According to HSE06, interstitial O near the interface of orthorhombic Hf0.5Zr0.5O2(100) on amorphous SiO2 (0.8 Å into the amorphous SiO2 from interface 2, bonded to 1 O + 1 Si at charge +2, bonded to 1 Hf + 2 Si at charge -2) (remark: one site in one model) has a net spin moment (charge state -2) of 0.00 μB, a length of the O atom's shortest bond, to Si (charge state -2) of 1.644 Å and an intrinsic atomic orbital (IAO) charge of the O atom (charge state -2) of -0.87 e. At the DD-r²SCAN level, the Mg_Si–Va_Si center in 4H-silicon carbide (on two quasi-cubic Si lattice sites, total spin moment 0 μB in the 0 charge state and 1 μB in the -1 charge state, a metastable rather than ground state in the 0 charge state) (remark: the same atoms are lower as another defect; may be a broken-symmetry spin state; such values missed their lab check) shows a relaxation energy (charge 0, from the geometry of charge -1) of 0.33 eV, a Huang Rhys factor (charge 0, from the geometry of charge -1) of 5.5, an effective phonon energy (charge 0, along the 0/-1 configuration coordinate) of 51 meV, a relaxation energy (charge -1, from the geometry of charge 0) of 0.42 eV, a Huang Rhys factor (charge -1, from the geometry of charge 0) of 6.4 and an effective phonon energy (charge -1, along the 0/-1 configuration coordinate) of 59 meV. According to PBE0-D3(BJ)/SMD//B3LYP-D4, H3PO4-promoted Si–O bond cleavage by water in the hafnium silicate cluster SiF3-OHf(OH)3 in aqueous solution (3 added explicit waters, c(etchant) = 1 mol/L, along the associative path) (remark: this method missed its lab check; includes the metal's uptake of water; the metal may hold too few waters; forms with a further bridge, which can be much lower, were left out) has a Gibbs energy of the reactant complex relative to the separated reactants (25 °C) of -37.0 kJ/mol, a Gibbs energy of the first transition state relative to the separated reactants (Si-O forms and 2 H transfers, 25 °C) of -18.1 kJ/mol, a Gibbs energy of the first intermediate relative to the separated reactants (adduct, 25 °C) of -41.6 kJ/mol, a Gibbs energy of the second intermediate relative to the separated reactants (adduct, 25 °C) of -21.8 kJ/mol, a Gibbs energy of the third transition state relative to the separated reactants (Si-O forms, 25 °C) of -4.6 kJ/mol and a Gibbs energy of the third intermediate relative to the separated reactants (adduct, 25 °C) of -24.2 kJ/mol. At the r2SCAN level, interstitial Ge in amorphous Si2N2O (q = 0, ensemble mean over amorphous models, lowest-energy site in each) (remark: a learned potential made the glass; the guest binds to a flaw of the glass in some cells) shows a Bader charge of Ge of 0.74 e and a net spin moment of 0.0 μB. According to HSE06-D3(BJ)//r²SCAN+rVV10, the reaction F* + H* → HF(g) (recombinative desorption) at facing atoms of two dimer rows (Si-F and Ge-H) on otherwise H-covered Si(001)-2×1 (2.36 nm² cell) (remark: r2SCAN+rVV10 missed its lab check on barriers; a state with two lone dangling bonds may have a lower, spin-polarized form) has an activation barrier of 2.98 eV, a reverse barrier (from the adsorbed products) of 0.18 eV and an overall barrier (largest rise from any state to a later one, desorption included) of 2.98 eV. At the r²SCAN on r²SCAN+rVV10 geometries level, a free-standing (-111) film of 6 cation layers cut from monoclinic (P21/c) ZrO2 (bare, doped with 1 Nb for Zr and 1 N for O per 44 Å² cell, dopants in the second cation layer) (remark: not checked against measurements) shows a solution energy (taking up monoclinic NbON and giving off monoclinic ZrO2) of 0.383 eV per Nb and a change on doping in the vacuum-level step (face near the dopants minus far face) of 0.13 eV. At the PBEsol level, the band of the antisymmetric C-H stretch of CH3 bonded to C (2 modes per cell) at the reacting site after the step Ru(EtCp)2 → C14H17Ru* + H* (Ru(EtCp)2 dissociates at a C-H bond of an ethyl's CH3) on Ir(111) with fcc-site O at one-quarter-monolayer coverage in a (2×2) arrangement (1.0 nm² surface cell) (remark: the product may have lower forms) shows a mean length of the stretching bonds of 1.103 Å. According to LAK on r²SCAN geometries, an O atom (bonded to 2 Ga and 1 Zn at 1.86 to 1.89 Å) in amorphous In-Ga-Zn-O (In:Ga:Zn = 1:4:1) (pristine, quenched model 5) (remark: such values missed their lab check; a learned potential made the glass) has a quadrupole coupling C_Q of ¹⁷O of 4.73 MHz. According to PBEsol, a single Hf adatom at a densely packed step edge of Rh(100) has a distance to the nearest Rh atom (at the step's foot) of 2.53 Å, a Bader charge (at the step's foot) of 1.39 e and a magnitude of its Hirshfeld spin moment (at the step's foot) of 0.00 μB. According to r²SCAN+rVV10//rev-vdW-DF2, SiH2Cl2 on Ni-terminated δ-Ni2Si(100) (b < a < c setting) with 13.4 Si nm⁻² preadsorbed (supercell area of 1.05 nm²) (remark: the same calculation in rev-vdW-DF2 missed its lab check on clean surfaces) has an adsorption energy (negative if bound) of -0.43 eV. According to HSE06 on r²SCAN+rVV10 geometries, wz-GaN:Ca,Sn with 16.7% Ca and 16.7% Sn as percentages of all cation sites (zero stress, single Ga32Ca8Sn8N48 SQS, lowest-energy unconstrained switching path found, 48 f.u. reversed) has a calculated band gap (at the transition state) of 1.69 eV. According to HSE06 on r²SCAN geometries, an O atom (bonded to 4 In; 3.19 Å from the defect) at an O vacancy (charge 0; the missing O was bonded to 2 In, 1 Ga and 1 Zn; nearest metals Ga at 1.4 Å, In at 2.0 Å, In at 2.2 Å, Zn at 2.6 Å and Ga at 3.2 Å) in amorphous In-Ga-Zn oxide (In:Ga:Zn = 3:1:1) (remark: such values missed their lab check; a learned potential made the glass; it may ionize in a larger cell) has a quadrupole coupling C_Q of ¹⁷O of -2.66 MHz. According to r²SCAN+rVV10//rev-vdW-DF2, *(CH3)2NNH2 → *CH3N(CH2)NH2 + *H on Mo(110) predosed with fluorine to 10.7 atoms nm⁻² (supercell area of 1.12 nm²) (remark: the same calculation in rev-vdW-DF2 missed its lab check on clean surfaces' barriers; the layer has a lower arrangement that the search missed; the barrier may be too high, as the path starts above the reactants' lowest state; the layer rearranges into a higher form than its reference, and a lower one may exist; any barrier to entering the layer is left out) has an energy of the transition state relative to the gas-phase reactant of -1.35 eV. At the TASK level, a C dangling bond (backed by three C, a C on a Si site of the top layer) with added O near the interface of SiO2 on the polar faces of 4H-SiC (model 4) (at a depth of 1.1 Å in 4H-SiC, measured from interface 1 between its Si face (0001) and SiO2) (remark: one site in one model; a lower structure may be missing; the passivant also bonds to other atoms; the defect moves or rebonds away from this site; the same calculation in HSE06 missed its lab check) shows a transition level above valence band of 4H-SiC (+1/0) of 0.17 eV. According to r2SCAN, N_O in amorphous In-Ga oxide (In:Ga = 1:5) (on a threefold-coordinated O site with Ga (1.86, 1.89 Å) and In (2.08 Å) neighbors in the pristine host) (remark: a learned potential made the glass; not checked against measurements, and a related check on crystals missed; a single hole may be bound too weakly; one site in one model; includes a lasting rearrangement of the glass) has a transition level below conduction band (+1/0) of 1.83 eV and a transition level above valence band (+1/0) of 0.30 eV. At the rev-vdW-DF2//r²SCAN+rVV10 level, the etch step (*Ge)2(*GeH)GeCl + HCl(g) → (*Ge)2GeCl2 + *GeH2 (HCl breaking the Ge-Ge dimer bond) on Ge(100)-(2×1), with one H on each dimer atom (1.28 nm² cell) (remark: not checked against measurements) shows an adsorption energy before reaction (negative if bound) of -0.28 eV, a reaction energy (from the separated reactants to the product) of -0.08 eV and a reaction energy (from the separated reactants to the product, at the best site found) of -0.42 eV. According to r2SCAN, an O atom (bonded to 3 Ga; 3.23 Å from the defect) at an O vacancy holding one H (charge -1; as H on metal; the missing O was bonded to 3 Ga; nearest metals Ga at 1.4 Å, Ga at 1.7 Å, Ga at 2.1 Å, Ga at 3.1 Å and Ga at 3.5 Å) in amorphous Ga2O3 (remark: such values missed their lab check; a learned potential made the glass; metals trap two of the electrons) has a quadrupole coupling C_Q of ¹⁷O of 5.84 MHz and a field-gradient asymmetry η of 0.55. At the DD-PBE0 level, a single Cl-for-O substitution in an amorphous oxide with cation composition In:Ga:Zn = 2:1:1 (in place of an O atom that was bonded to four In atoms at 2.10, 2.17, 2.19 and 2.38 Å) (remark: a learned potential made the glass; not checked against measurements; one site in one model; may include the glass's own relaxation) shows a Fermi level, counted upwards from the conduction band minimum, at which the ion takes two electrons and parts into a neutral O vacancy and a distant ion (charge +1) of 0.35 eV. According to LAK with a full core hole on r²SCAN geometries, an O atom (neighbours In at 2.06 Å (which has 5 O), In at 2.12 Å (6 O), In at 2.15 Å (6 O); 3.86 Å from the defect) at an O vacancy (charge +2; the missing O was bonded to 4 In; nearest metals In at 2.1 Å, In at 2.1 Å, In at 2.6 Å, In at 3.0 Å and In at 3.5 Å) in amorphous In2O3 (smeared by 1 eV, energy axis anchored to the peak position measured for ZnO) (remark: not checked against measurements; a learned potential made the glass) has a peak cross-section of the O K-edge absorption (1st of 3 peaks) of 0.96 Mb, a peak cross-section of the O K-edge absorption (2nd of 3 peaks) of 0.69 Mb and a peak cross-section of the O K-edge absorption (3rd of 3 peaks) of 0.74 Mb. According to ωB97M-V//ωB97X-D3(BJ), the gas-phase abstraction Cu(iPr-amd) + NH2 → Cu(CH3CH(CH3)NC(CH2)NCH(CH3)CH3) + NH3 (iPr-amd: N,N'-diisopropylacetamidinate) (remark: this method missed its lab check on activation energies) has an activation enthalpy at 298 K (from separated reactants, doublet path) of -4.3 kJ/mol. At the HSE06-D3(BJ)//r²SCAN+rVV10 level, the etch step (*CH2)2(*O)SiF + HF(g) + NH3(g) → (*CH2)(*O)SiF2 + *CH3 + NH3(g) (HF breaking the Si-C back bond, with NH3 as the proton's relay; CH2 in place of two of the site's O neighbours) on OH-terminated α-cristobalite SiO2(101) (4.9 single silanols/nm²) (1.63 nm² supercell) (remark: r2SCAN+rVV10 missed its lab check on barriers; a higher saddle may lie on the way; the saddle covers only a later part of the step) shows an activation barrier (from the adsorbed state) of 2.08 eV and a transition-state energy (relative to the separated reactants) of 0.57 eV. At the r2SCAN level, vacancy-assisted Cr migration in titanium monosilicide (TiSi) [Pnma] (replacing titanium, paired with a titanium vacancy, axes b < c < a, rich limits from the pure elements or spontaneous vacancy formation, competing compounds not considered) (remark: this method missed its lab check; diffusion in real samples may be far faster) shows an activation energy of diffusion with equilibrium vacancies (Ti-rich) of 6.35 eV and an activation energy of diffusion with equilibrium vacancies (Si-rich) of 4.74 eV. According to HSE06, an In vacancy near the interface of HfO2 on In-terminated InAs(001) (6.7 Å into the InAs from interface 2, the lower cation-terminated (001) face of InAs against HfO2, at a site bonded to 4 As, Fermi level at the VBM of InAs, against tetragonal In) (remark: one site in one model; a hybrid's energy for a metal is a doubtful reference; not checked against measurements) has a formation energy (charge -2) of 4.27 eV and a formation energy (charge -3) of 4.85 eV. According to rev-vdW-DF2//r²SCAN+rVV10, the etch step *NbBr2 + *Br → NbBr3(g) (the Nb is an adatom, and takes Br from the terrace) on Nb(110) with a terrace Br coverage of 0.8 nm⁻² (1.23 nm² supercell) (remark: not checked against measurements; a higher saddle may lie on the way) has an activation barrier of 0.41 eV and a reverse barrier (from the adsorbed products) of 0.03 eV. At the HSE06 on r²SCAN+rVV10 geometries level, Be-doped tetragonal (P42/nmc) HfO2 with Be on 3.12% of cation sites and compensating vacancies on 1.56% of O sites (in-plane cell vectors of the polar phase's (111) plane scaled by 0% biaxial strain, own orientation of lowest energy, one special quasi-random Hf31BeO63 cell) (remark: not checked against measurements; the tetragonal cell is distorted, and is tetragonal only on average) shows a highest filled level relative to the polar Pca21 film's (aligned at the anions) of -0.14 eV and a lowest empty level relative to the polar Pca21 film's (aligned at the anions) of 0.62 eV. At the binary-encounter-Bethe (BEB) theory on G0W0 levels//ωB97X-D3(BJ) level, gaseous GaF3(SMe2) (name: (dimethyl sulfide)trifluorogallium) (remark: not checked against measurements) shows a total electron-impact ionization cross section at 12 eV of 0.0526 Å², a total electron-impact ionization cross section at 15 eV of 0.671 Å², a total electron-impact ionization cross section at 20 eV of 3.51 Å², a total electron-impact ionization cross section at 30 eV of 8.35 Å², a total electron-impact ionization cross section at 50 eV of 13.2 Å² and a total electron-impact ionization cross section at 70 eV of 14.8 Å². According to optB88-vdW//rev-vdW-DF2, the reaction Al(N(CH3)2)I* → AlI* + N(CH3)2* on Al/Cu-terminated η2-CuAl(001) (axes b < c < a) (remark: the same calculation in rev-vdW-DF2 missed its lab check; a lower path, on which other bonds change too, may exist) has an activation barrier from the adsorbed reactant of 1.16 eV. According to HISS, the Si_Ga–F_i center in IGZO (InGaZnO4) [P2/m] (cation-ordered structure, total magnetic moment 1 μB for q = +1 and 0 μB for q = 0, metastable configuration at q = 0) (remark: the same atoms are lower as another defect; one vibration describes it poorly; such values missed their lab check) has a Huang Rhys factor (charge +1, from the geometry of charge 0) of 66, an effective phonon energy (charge +1, along the +1/0 configuration coordinate) of 20 meV, a Huang Rhys factor (charge 0, from the geometry of charge +1) of 58, an effective phonon energy (charge 0, along the +1/0 configuration coordinate) of 34 meV and an emission width at 0 K (electron capture at charge +1) of 0.41 eV. According to RPBE on rescaled r²SCAN geometries, a suspended (101)-oriented film, 0.75 nm in thickness, of copper dialuminide (CuAl2) [I4/mcm] (12-atomic-layer slab, Al-terminated on both sides, unrelaxed spacing of 0.34 Å to the subsurface Cu layer, ordered N adlayer of 4.3 atoms/nm² on the top surface) (remark: partly reconstructed from the ideal cut) has a density of states at the Fermi level (per atom of the conductor) of 0.261 states/(eV atom). At the HSE06 on r²SCAN geometries level, an O atom (bonded to 3 In; 3.60 Å from the defect) at an O vacancy holding one H (charge +1; as H on metal; the missing O was bonded to 1 In, 1 Ga and 1 Zn; nearest metals Ga at 1.8 Å, Zn at 2.0 Å, In at 2.2 Å, In at 3.3 Å and In at 3.7 Å) in amorphous In-Ga-Zn-O (In:Ga:Zn = 10:1:1) (remark: such values missed their lab check; a learned potential made the glass; the structure isn't a minimum in HSE06; the sign means little, as η is near 1) shows a quadrupole coupling C_Q of ¹⁷O of 4.70 MHz. At the PBE0-D3(BJ)//ωB97X-D3(BJ) level, the prereaction complex for the ligand exchange TaHF4(g) + BH3(g) → TaH2F3(g) + BH2F(g) (spin multiplicity 1) (remark: not checked against measurements) shows an enthalpy at 298 K relative to the separated reactants of -163.9 kJ/mol. At the rev-vdW-DF2 level, an ordered monolayer of the phosphonic acid C18H39O3P (R-PO(OH)2 → RPO3H* + H*, R = octadecyl, H* on a surface anion) on bare (10-10) surface of AlN (remark: not checked against measurements; a small difference, which magnifies errors; at one density or more, protons moved, so the layer isn't quite the equation's product) shows a reaction energy per added molecule (on going from 2.59 to 3.24 per nm², negative if favourable) of -8.2 eV.